{"compound": "tetragonal CsK2AsO4 (100)", "space_group": "I-42m, tetragonal", "system": "t_film = 6.4 Å", "method": "r2SCAN", "calculated band gap [eV]": 3.67}